Calculated properties

fluorite-type AuIn<sub>2</sub>; PET-MAD-S 1.6 (machine-learned potential); isotropic shear modulus μ (Hill approximation): 15.17 GPa; Young's modulus E in the Hill approximation: 42.14 GPa; C<sub>11</sub>: 79.59 GPa; C<sub>12</sub>: 55.10 GPa; C<sub>44</sub>: 17.51 GPa; Hill-averaged Poisson ratio: 0.389
TlCl [Fm-3m]; PET-OMAD-S (machine-learned potential); isotropic shear modulus μ (Hill approximation): 6.09 GPa; Young's modulus E in the Hill approximation: 16.77 GPa; C<sub>11</sub>: 49.92 GPa; C<sub>12</sub>: 9.01 GPa; C<sub>44</sub>: 1.84 GPa; Hill-averaged Poisson ratio: 0.377; vs lab value: TlCl (Pm-3m): shear modulus 9 GPa, Young's modulus 24 GPa, Poisson's ratio 0.33
ordered Ga<sub>0.5</sub>Al<sub>0.5</sub>P [P3m1], cell parameters taken from GaAlAs<sub>2</sub>; SevenNet-l3i5+D3(BJ) (machine-learned potential); isotropic shear modulus μ (Hill approximation): 40.44 GPa; Young's modulus E in the Hill approximation: 93.30 GPa; C<sub>11</sub>: 101.5 GPa; C<sub>12</sub>: 20.12 GPa; C<sub>13</sub>: 9.99 GPa; C<sub>33</sub>: 121.2 GPa
HfNbO4 [P4/mmm]; MACE-MPA-0 (machine-learned potential); isotropic shear modulus μ (Hill approximation): 92.86 GPa; Young's modulus E in the Hill approximation: 250.2 GPa; C<sub>11</sub>: 400.1 GPa; C<sub>12</sub>: 290.2 GPa; C<sub>13</sub>: 135.1 GPa; C<sub>33</sub>: 535.4 GPa
BaZrO<sub>2</sub>F<sub>2</sub> [R3m]; SevenNet-0 (machine-learned potential); isotropic shear modulus μ (Hill approximation): 25.64 GPa; Young's modulus E in the Hill approximation: 71.56 GPa; C<sub>11</sub>: 134.5 GPa; C<sub>12</sub>: 117.4 GPa; C<sub>13</sub>: 86.20 GPa; C<sub>33</sub>: 179.6 GPa
Co4Cu [Cm]; MEAM (force field); isotropic shear modulus μ (Hill approximation): 79.41 GPa; Young's modulus E in the Hill approximation: 209.6 GPa; Hill-averaged Poisson ratio: 0.320; polycrystalline longitudinal sound velocity: 5.843 km/s; v<sub>t</sub> (polycrystal): 3.007 km/s; θ<sub>D</sub>^el: 446.5 K
wurtzite GaAs [P63mc]; r²SCAN; isotropic shear modulus μ (Hill approximation): 47.16 GPa; Young's modulus E in the Hill approximation: 116.2 GPa; E − E<sub>ZB</sub>: 12.51 meV per atom; vs lab value: GaAs (F-43m): Young's modulus 123 GPa; GaAs (phase not stated): shear modulus 46.6 GPa (isotropic average)
Cs3PtO2 [P42/mnm]; MACE-MPA-0 (machine-learned potential); isotropic shear modulus μ (Hill approximation): 7.75 GPa; Young's modulus E in the Hill approximation: 21.13 GPa; C<sub>11</sub>: 51.26 GPa; C<sub>12</sub>: 31.28 GPa; C<sub>13</sub>: 16.81 GPa; C<sub>33</sub>: 24.94 GPa
HgAg<sub>3</sub> [Pm-3m]; PET-OMAD-S (machine-learned potential); isotropic shear modulus μ (Hill approximation): 34.72 GPa; Young's modulus E in the Hill approximation: 94.34 GPa; C<sub>11</sub>: 141.9 GPa; C<sub>12</sub>: 95.87 GPa; C<sub>44</sub>: 45.77 GPa; Hill-averaged Poisson ratio: 0.359
In<sub>2</sub>Al<sub>4</sub>NAs<sub>5</sub> [P3m1]; PET-MAD-S 1.6 (machine-learned potential); isotropic shear modulus μ (Hill approximation): 37.25 GPa; Young's modulus E in the Hill approximation: 95.35 GPa; C<sub>11</sub>: 124.7 GPa; C<sub>12</sub>: 48.28 GPa; C<sub>13</sub>: 38.41 GPa; C<sub>33</sub>: 150.8 GPa
ordered Sc<sub>0.5</sub>In<sub>0.5</sub>N [Cm]; SevenNet-0 (machine-learned potential); isotropic shear modulus μ (Hill approximation): 42.53 GPa; Young's modulus E in the Hill approximation: 115.3 GPa; Hill-averaged Poisson ratio: 0.355; polycrystalline longitudinal sound velocity: 6.091 km/s; v<sub>t</sub> (polycrystal): 2.886 km/s; θ<sub>D</sub>^el: 389.7 K
Cu<sub>2</sub>HgSiS<sub>4</sub> [I-4]; PET-MAD-S 1.6 (machine-learned potential); isotropic shear modulus μ (Hill approximation): 25.48 GPa; Young's modulus E in the Hill approximation: 68.55 GPa; C<sub>11</sub>: 95.43 GPa; C<sub>12</sub>: 60.91 GPa; C<sub>13</sub>: 64.06 GPa; C<sub>33</sub>: 96.07 GPa
ZrVCN [P4/mmm]; MACE-MPA-0 (machine-learned potential); isotropic shear modulus μ (Hill approximation): 147.2 GPa; Young's modulus E in the Hill approximation: 372.9 GPa; C<sub>11</sub>: 462.9 GPa; C<sub>12</sub>: 213.9 GPa; C<sub>13</sub>: 130.0 GPa; C<sub>33</sub>: 522.1 GPa
PtIrSi<sub>2</sub> [Pm]; PET-OMat-S (machine-learned potential); isotropic shear modulus μ (Hill approximation): 87.72 GPa; Young's modulus E in the Hill approximation: 229.1 GPa; Hill-averaged Poisson ratio: 0.306; polycrystalline longitudinal sound velocity: 5.042 km/s; v<sub>t</sub> (polycrystal): 2.666 km/s; θ<sub>D</sub>^el: 360.4 K
Na2SbNbO6 [R-3]; GGA-PBEsol; isotropic shear modulus μ (Hill approximation): 69.38 GPa; Young's modulus E in the Hill approximation: 179.8 GPa; Hill-averaged Poisson ratio: 0.296; polycrystalline longitudinal sound velocity: 6.885 km/s; v<sub>t</sub> (polycrystal): 3.706 km/s; θ<sub>D</sub>^el: 542.2 K
ordered In<sub>0.5</sub>Al<sub>0.5</sub>P<sub>0.5</sub>As<sub>0.5</sub> [P3m1]; r²SCAN; isotropic shear modulus μ (Hill approximation): 37.81 GPa; Young's modulus E in the Hill approximation: 96.45 GPa; C<sub>11</sub>: 124.7 GPa; C<sub>12</sub>: 48.87 GPa; C<sub>13</sub>: 36.25 GPa